Calculated properties

Task: estimate the PBEsol result for O-substituted N site in an a-ZrO2 layer stack contacted by TiN(001) electrodes (N = 8.6×10¹³ cm⁻², inside the electrode at 4.2 Å from interface 1, first shell of 6 Ti) (remark: one site in one model; not checked against measurements).
Answer: formation energy at the electrode's Fermi level (against O2 molecules and N2 molecules) -1.66 eV

Q: What does r2SCAN+rVV10 give for polar orthorhombic (Pca21) Hf0.5Zr0.5O2 with Yb on 12.5% of the cation sites and compensating vacancies on 3.12% of the O sites (stress-free, one quasi-random Hf14Zr14Yb4O62 cell)?
A: The mean Bader charge of Yb is 2.22 e, the mean Bader charge of Hf is 2.72 e, the mean Bader charge of Zr is 2.68 e and the mean Bader charge of O is -1.36 e.

Q: What does HSE06 ΔSCF give for a Si atom (bonded to 3 Si at 2.36 to 2.38 Å and 1 Ge at 2.38 Å; 2.6 Å from the defect's centre; 3.2 Å into the Si0.75Ge0.25 from the interface) at interstitial H (charge -1; 3.4 Å into the Si0.75Ge0.25 from the interface) in a stack of SiO2 on Si0.75Ge0.25(001) strained to Si (remark: atoms' shifts narrowly missed their lab check; one small model of the interface; the alloy is an ordered stand-in; the frozen core made Si's shifts 12% too large in test molecules)?
A: The core-level Si 2p binding-energy shift (relative to the mean line inside the Si0.75Ge0.25 without the defect) is -0.39 eV.

Q: What does r2SCAN ΔSCF give for a Zn atom (with a share of the trapped electrons; neighbours O at 1.93, 2.00 and 2.07 Å; nearest metal Ga at 2.33 Å; 2.52 Å from the defect) at interstitial H (charge -1; as a hydroxyl; nearest metals Ga at 2.5 Å, Zn at 2.5 Å, Ga at 2.6 Å, In at 3.0 Å and Zn at 3.4 Å) in amorphous 1:3:2 indium-gallium-zinc oxide (remark: not checked against measurements; a learned potential made the glass; metals trap two of the electrons, and in HSE06 such forms are almost never as stable as charge +1; without the cell's charged background, about 0.2 eV higher per unit of positive charge)?
A: The core-level Zn 2p binding-energy shift (relative to its element's mean in the defect-free film) is -0.39 eV.

Task: estimate the r2SCAN ΔSCF on r2SCAN+rVV10 geometries result for a Cl atom (in CH3AlCl; bonded to Al, and to Mo of the surface) of reacted AlMe2Cl (split into CH3AlCl (on Mo and O) and CH3 (on Mo)) on Mo(110), with half a layer of O in threefold hollows (2×1) (coverage 0.89 per nm²) (remark: not checked against measurements; other products may be lower).
Answer: core-level Cl 2p3/2 binding-energy shift (relative to Cl bonded to Al in gaseous AlMe2Cl, after adding the adsorbate-free surface's work function) -0.93 eV, initial-state part of the Cl 2p3/2 shift (relative to Cl bonded to Al in gaseous AlMe2Cl, after adding the adsorbate-free surface's work function) 1.68 eV and final-state (screening) part of the Cl 2p3/2 shift (relative to Cl bonded to Al in gaseous AlMe2Cl, after adding the adsorbate-free surface's work function) -2.61 eV

Q: What does r2SCAN-D4/SMD//B3LYP-D4 give for Sn–O bond cleavage in Sn(OH)3-OSn(OH)3 (SnO2 cluster model) by HO2⁻ in aqueous solution with the anion's O–O bond left intact (with 3 extra explicit water molecules and 1 M etchant, route where the new group first attaches to the metal) (remark: this method missed its lab check; the metal has fewer neighbors than in many solids, so may react far more easily than its film; the metal may hold too few waters; ωB97M-V's barriers on metals are below measured ones; forms with a further bridge, which can be much lower, were left out)?
A: The Gibbs energy barrier at 25 °C (largest rise from the reactants or any minimum reached first) is 39.8 kJ/mol and the log10 of the Eyring rate per bond in s⁻¹ (25 °C, 1 mol/L of etchant) is 5.8.

Task: estimate the PBE0-D3(BJ)//ωB97X-D3(BJ) result for the ionizing collision of an electron with a free TiCl2(OH)2 molecule producing TiCl(OH)2 + Cl⁺ + 2e (remark: not checked against measurements).
Answer: thermochemical threshold energy at 0 K 16.99 eV

Task: estimate the scalar-relativistic r2SCAN result for a two-atom system of uncharged Mn and Zr in free space (energetically lowest electronic state obtained).
Answer: energy of the next electron configuration found above the lowest (1.6 Å apart) 0.25 eV, energy of the next electron configuration found above the lowest (1.8 Å apart) 0.75 eV and energy of the next electron configuration found above the lowest (2 Å apart) 0.77 eV

Q: What does r2SCAN+rVV10 give for Ru(0001) with adsorbed WOCl4 and no other surface species or termination layer (coverage 0.99 per nm², reacted: split into WOCl3 (on Ru) and Cl (on Ru), 1 W-Cl bond opened)?
A: The nonlocal dispersion term of the adsorption energy is -0.93 eV.

Task: estimate the PBEsol result for Na/B co-substituted wurtzite ZnO with cation-site fractions of 4.17% Na and 4.17% B (zero pressure, one Zn44Na2B2O48 SQS) (remark: not checked against measurements).
Answer: static permittivity perpendicular to c (at fixed strain) 10.17 and static permittivity along c (at fixed strain) 10.66

Q: What does ωB97M-V/SMD//B3LYP-D4 give for cleavage of the Si–O bond in Si(CH3)2F-OSiH3, a molecular model of low-k organosilicate glass, by the OH⁻ ion in water (3 additional explicit water molecules, 1 M etchant, associative mechanism) (remark: this method missed its lab check)?
A: The gas-phase electronic part of the Gibbs energy barrier at 25 °C is -74.9 kJ/mol, the continuum solvation part of the Gibbs energy barrier at 25 °C is 57.7 kJ/mol, the zero-point part of the Gibbs energy barrier at 25 °C is 10.1 kJ/mol, the thermal enthalpy part of the Gibbs energy barrier at 25 °C is -3.1 kJ/mol and the entropic (-TΔS) part of the Gibbs energy barrier at 25 °C is 59.3 kJ/mol.

Task: estimate the transition-state theory on r2SCAN+rVV10 result for the reaction [C6H6N]* + HfCp2Cl2 → Cl* + [C6H6N]Hf(C5H5)2Cl (HfCp2Cl2 = dichlorobis(cyclopentadienyl)hafnium) at a full inhibitor layer of aniline (bound by aniline + OH* → C6H6N* + H2O; 4.2 per nm²) on amorphous HfO2 film surface with an areal OH density of 6.7/nm² (cell footprint 1.19 nm², gas pressure set to 10 Pa) (remark: not checked against measurements; one patch of a glass that a learned potential made; with estimated vibrations).
Answer: Arrhenius activation energy of the reaction from the adsorbed state (250 °C) 2.21 eV, log10 of the prefactor of the reaction from the adsorbed state in s⁻¹ (250 °C) 13.4, log10 of the rate constant of the reaction from the adsorbed state in s⁻¹ (250 °C) -7.9, log10 of the reverse rate constant in s⁻¹ (250 °C) -6.2, Arrhenius activation energy of desorption of the gaseous product (250 °C) 1.05 eV and log10 of the prefactor of desorption of the gaseous product in s⁻¹ (250 °C) 17.9

Q: What does r²SCAN give for substitutional P at the Ni site of the Σ5 (310)[001] symmetric tilt grain boundary in CsCl-type NiAl (Γ = 1/0.78 atoms/nm²) (remark: not checked against measurements; the solute relaxes over 1 Å off that site)?
A: The segregation energy from a substitutional site in bulk NiAl (negative if bound) (most stable site) is -2.16 eV.

Task: estimate the HSE06 result for F on O's site in amorphous In-Ga oxide (In:Ga = 3:1) (mean over 4 sites with 3 In + 1 Ga around the replaced O) (remark: a learned potential made the glass; not checked against measurements; some sites trap no further electrons; some of its traps are shallow in r2SCAN, and may ionise in a larger cell).
Answer: transition level below conduction band (+1/-1) -1.31 eV

Q: What does rev-vdW-DF2 give for H transfer from adsorbed H2O2 to adsorbed acac, giving Hacac* + OOH*, on Ir(111) (Hacac: acetylacetone (enol), acac: acetylacetonate) (remark: this method missed its lab check; a lower minimum lies just before the saddle; the top lies below the separated reactants or products)?
A: The activation barrier from the separately adsorbed reactants is -0.11 eV.

Task: estimate the ωB97M-V//ωB97X-D3(BJ) result for gaseous SiH3(nBu) (name: butylsilane).
Answer: change in the cation's energy on relaxing from the neutral's geometry -0.91 eV

Q: What does HSE06-D3(BJ)//r2SCAN+rVV10 give for the reaction Br* + H* → HBr(g) (recombinative desorption) at two bonded surface atoms (Ge-Br and Ge-H) on otherwise H-covered Si(110) (1.25 nm² cell) (remark: r2SCAN+rVV10 missed its lab check on barriers)?
A: The activation barrier is 2.05 eV, the reverse barrier (from the adsorbed products) is 0.05 eV and the overall barrier (largest rise from any state to a later one, desorption included) is 2.40 eV.

Task: estimate the RPBE result for diffusion of the Co self-interstitial along the coincidence interface of B20 CoSi(001) with N-terminated TiN(111) (matched at 6:15 surface cells, rotated by 0°, TiN strained by 1.5% and -2.4%) (remark: the same calculation in r2SCAN missed its lab check; an idealized interface; a path might leave an antisite behind; not relaxed in its magnetic state; may depend on the cell's width; the interface was relaxed in a higher electronic state).
Answer: migration barrier (along [100]) 2.07 eV, migration barrier (along [010]) 2.07 eV, migration barrier in the easiest direction minus the bulk's 0.85 eV and migration barrier in the easiest direction minus the bulk's, plus the segregation energy -3.48 eV

Q: What does r2SCAN+rVV10 on rescaled rev-vdW-DF2 geometries give for Pt_Al in RuAl(110) (top surface layer, Al/Ru-terminated) (remark: the same calculation in rev-vdW-DF2 missed its lab check on pure metals; the slab may have a lower magnetic state)?
A: The substitution energy (Pt taken from solid Pt, Al returned to solid Al) is 1.57 eV and the segregation energy (from the like site 4.2 Å deep, negative if this site is favored) is -0.33 eV.

Q: What does PBEsol give for Pca21-phase ZrO2 with tin on 6.25% of its cation sites and charge-uncompensated vacancies on 1.56% of its O sites (fully relaxed (zero stress), one Zr30Sn2O63 SQS realization, single ferroelectric domain, Voigt axes 1 ∥ long lattice vector and 3 ∥ P counted from fluorite) (remark: not checked against measurements)?
A: The elastic constant C11 is 330 GPa, the elastic constant C22 is 347 GPa, the elastic constant C33 is 343 GPa, the elastic constant C23 is 115 GPa, the elastic constant C13 is 95 GPa and the elastic constant C12 is 126 GPa.

Q: What does r2SCAN+rVV10 on rescaled rev-vdW-DF2 geometries give for the Si-terminated CoSi2(111) slab with Ru substituted at one Si site 6.1 Å below the surface (remark: the same calculation in rev-vdW-DF2 missed its lab check on pure metals; the thin clean slab is slightly more stable with its upper planes slid)?
A: The substitution energy (Ru taken from solid Ru, Si returned to solid Si) is 0.43 eV.

Q: What does r2SCAN+rVV10//rev-vdW-DF2 give for Al(CH3)2Cl2(ads) → Al(CH3)Cl2(ads) + CH3(ads) on Al-terminated theta-CuAl2(001) (remark: this method puts whole depositions too far uphill)?
A: The reaction energy (each species adsorbed separately) is -0.03 eV.

Task: estimate the r²SCAN result for Bi_{Ga} in beta-gallium oxide (charge 0, on the Ga site with 6 O at 1.94 to 2.07 Å, atom: O with 3 Ga at 1.86 to 1.99 Å, 3.1 Å from the defect).
Answer: Bader charge of O (ground state) -1.30 e and change in the Bader charge of O (from the perfect crystal) 0.00 e

Task: estimate the ωB97M-V//r2SCAN+rVV10 result for the reaction O-H* + Hf(MeCp)2Me(OMe) → O-Hf(MeCp)2(OMe)* + CH4 (Hf(MeCp)2Me(OMe) = methoxo(methyl)bis(methylcyclopentadienyl)hafnium) on amorphous Ta2O5 film surface with an areal OH density of 4.7/nm² (simulation cell cross-section 1.27 nm²) (remark: r2SCAN+rVV10 missed its lab check on barriers; one patch of a glass that a learned potential made; the slab has a lower form).
Answer: transition-state energy (relative to the separated reactants) -1.41 eV

Task: estimate the scalar-relativistic Hartree-Fock result for a two-atom system of uncharged O and Fe in free space (lowest electronic state found, unrestricted calculation) (remark: unlike r2SCAN's).
Answer: net number of unpaired spins (0.45 Å apart) 4, net number of unpaired spins (0.9 Å apart) 2 and net number of unpaired spins (1 Å apart) 4

Task: estimate the transition-state theory on r2SCAN-D4//PBE0-D3(BJ) result for the gas-phase reaction Rh(C5Me5)(cod) + H2 → RhH(cod) + C5Me5H (cod: 1,5-cyclooctadiene) (remark: not checked against measurements; the saddle lies below the separated products; oxidative addition wasn't searched).
Answer: log10 of the rate per molecule in s⁻¹ under 100 Pa of the co-reactant (200 °C) -13.3, log10 of the rate per molecule in s⁻¹ under 100 Pa of the co-reactant (300 °C) -10.4 and log10 of the rate per molecule in s⁻¹ under 100 Pa of the co-reactant (400 °C) -8.3

Task: estimate the scalar-relativistic CCSD(T) result for a two-atom system of uncharged Ag and Ir in free space (lowest potential curve found, separated-atom asymptote set to zero) (remark: not checked against measurements).
Answer: interaction energy (0.9 Å apart) 436.4 eV and interaction energy (1 Å apart) 268.3 eV

Task: estimate the PW6B95-D3(BJ)//ωB97X-D3(BJ) result for the gas-phase protolysis Rh(CH2CHCH2)3 + HCOOH → Rh(CH2CHCH2)2(HCOO) + CH3CHCH2 (remark: the same calculation in ωB97M-V missed its lab check on activation energies; part of the path wasn't followed, so the barrier may be higher).
Answer: activation enthalpy at 298 K (from separated reactants, singlet path) 54.2 kJ/mol

Q: What does transition-state theory on rev-vdW-DF2//r2SCAN+rVV10 give for bis(ethylcyclopentadienyl)ruthenium adsorbed on a full inhibitor layer of ethanethiol (bound by EtSH → C2H5S* + ½ H2; 6.1 per nm²), less one molecule per cell, on bare Cu(111) surface (cell footprint 1.48 nm², gas pressure set to 10 Pa) (remark: not checked against measurements; with estimated vibrations)?
A: The log10 of the equilibrium fractional coverage by the intact molecule, ignoring reactions (250 °C) is -8.6.

Task: estimate the r²SCAN result for H interstitial in amorphous InGaZnO4 (sample #1 (168 atoms), Fermi level at the CBM, relative to ½H2) (remark: a learned potential made the glass; the activation energy is too high, to judge by measurements).
Answer: lowest formation energy plus long-range migration barrier (charge +1) 0.16 eV

Q: What does rev-vdW-DF2//r2SCAN+rVV10 give for the etch reaction LaF3(s) + 2 HCOOH(g) → LaF(HCOO)2(g) + 2 HF(g) of periodic bulk crystal of LaF3 (space group P-3c1) (remark: only r2SCAN+rVV10 has a lab check's verdict)?
A: The overall reaction energy per atom removed is 3.78 eV.

Q: What does harmonic transition-state theory on RPBE//rev-vdW-DF2 give for AlH(CH3)* → AlH* + CH3* on Al-terminated Al3Ti(110) (remark: the saddle is mainly another motion than the bond's breaking)?
A: The log10 of the forward rate constant in s⁻¹ (200 °C) is 6.3, the log10 of the forward rate constant in s⁻¹ (300 °C) is 7.4, the log10 of the forward rate constant in s⁻¹ (400 °C) is 8.2 and the log10 of the backward rate constant in s⁻¹ (300 °C, per site at unit coverages) is 11.2.